First-principles data

WC run on As1 W1 [P6_3mc, #186] finished: cell volume per atom = 17.0 Å3/atom
PBE0@PBE run on B6 Sb1 [R-3m, #166] finished: theoretical band gap = 3.53 eV
r2SCAN0 run on In1 N4 Sc1 Y2 [P4mm, #99] finished: theoretical minimum vertical band gap = 2.459 eV
HSE06@PBE run on O25 P6 Si5 [R-3, #148], (0001)-plane biaxial strain: +1.2% finished: theoretical band gap = 7.49 eV
DFT (LDA) run on B6PSb5 [P3m1] finished: theoretical density = 5.877 g cm⁻³, avg. NN distance rNN = 2.169 Å, a = 3.607 Å, unit cell dimension c = 17.67 Å, avg. NN distance at the P site (4 neighbors) = 2.105 Å
DFT-PBE run on B1 Ga1 Sb2 [P-4m2, #115], at 4 GPa finished: cell volume per atom = 22.5 Å3/atom
DFT-r2SCAN run on Al1 Ga1 O4 Zn1 [Imma, #74] finished: theoretical band gap = 3.93 eV
rev-vdW-DF2 run on Ni1 O4 W1 [Cmmm, #65], ferromagnetic finished: a = 6.387 Å, lattice parameter b = 6.689 Å, unit cell dimension c = 2.965 Å, theoretical density = 8.036 g cm⁻³, avg. NN distance rNN = 1.936 Å
DFT (LDA) run on C5 Si4 Sn1 [R3m, #160], (0001)-plane biaxial strain: +3% finished: cell volume per atom = 11.7 Å3/atom
SevenNet-l3i5 (machine-learned potential) run on Ag2 Ga1 In1 Te4 [C2, #5] finished: cell volume per atom = 33.4 Å3/atom
DFT-PBEsol run on tetragonal ZrO2 finished: a = 3.585 Å, unit cell dimension c = 5.178 Å, theoretical density = 6.149 g cm⁻³, avg. NN distance rNN = 2.074 Å, min. O–1NN distance = 2.074 Å, first-shell O bond distance (max.) = 2.074 Å; vs expt.: a = 5.11 Å (tetragonal, face-centred fluorite-type cell), density = 6.1 g/cm³ (tetragonal, high-temperature form)
DFT-PBEsol run on Al4 N3 P1 [P-43m, #215] finished: empirical-model Hv = 12.51 GPa, isotropic aggregate VP = 9.452 km s⁻¹, S-wave velocity of the polycrystalline material = 5.278 km s⁻¹, elastic Debye temperature θD = 751.3 K